[ωB97X-D3(BJ)] gas-phase oxidative addition of SiHCl3 to Rh(acac) to form RhH(SiCl3)(acac), acac: acetylacetonate (remark: a ground state's spin is unsure): Rh Hirshfeld charge (first reactant) = 0.36 e
[ωB97X-D3(BJ)] gas-phase oxidative addition of Si2H6 to the acetylacetonate complex Rh(C2H4)2(acac), yielding Rh(C2H4)2(SiH3)2(acac), acac: acetylacetonate: Rh Hirshfeld charge (first reactant) = 0.36 e, length of the reacting Si–Si bond in the second reactant = 2.33 angstrom, Mayer bond order for the Si-Si bond of the second reactant that undergoes reaction = 0.95, second reactant's Hirshfeld charge on the reaction-site silicon atom = 0.2 e